When adsorbed CH2OH on N/Ti-terminated TiN(100) is calculated with optB88-vdW//rev-vdW-DF2 (remark: the same calculation in rev-vdW-DF2 missed its lab check), the E_form (ref. CH4(g), H2O(g), H2(g)) is 1.06 eV.
We ran ωB97M-V/SMD//B3LYP-D4 with no outer waters on aqueous-phase [Al(OH)3(H2O)2] (trigonal bipyramidal, S = 0) and found that its IAO-derived charge on the aluminum atom is 1.49 e, its mean IAO fragment charge per hydroxido ligand is -0.62 e, its mean net charge per inner-sphere water molecule in the intrinsic atomic orbital basis is 0.18 e and its maximum hydrogen IAO charge is 0.440 e.